Compound  System  Theory  Remark  ¹⁷O isotropic hyperfine coupling constant [MHz]  Smallest-magnitude principal component of the oxygen-17 hyperfine interaction [MHz]  ¹⁷O hyperfine tensor eigenvalue of second-largest magnitude [MHz]  Largest-magnitude ¹⁷O A-tensor principal component [MHz]
amorphous 3:2:1 indium-gallium-zinc oxide  O atom (neighbours Zn at 2.03 Å (which has 4 O), In at 2.19 Å (4 O), In at 2.21 Å (5 O), In at 2.23 Å (5 O); 3.51 Å from the defect) at an O vacancy (charge +1; the missing O was bonded to 3 In; nearest metals In at 2.1 Å, In at 2.2 Å, In at 2.3 Å, Ga at 3.0 Å and Ga at 3.4 Å)  HSE06 on r²SCAN geometries  not checked against measurements; a learned potential made the glass; it may ionize in a larger cell; this form is never the stable one in HSE06  -61.2  -54.0  -54.1  -75.6